Q: What does DFT-HSE06 give for cubic CoKCs2H6 (Fm-3m)?
A: The theoretical Eg is 4.2 eV.

Task: estimate the DD-r²SCANH with spin-orbit coupling result for monoclinic ZnLi4TeO6 (C2).
Answer: theoretical Eg 6.4 eV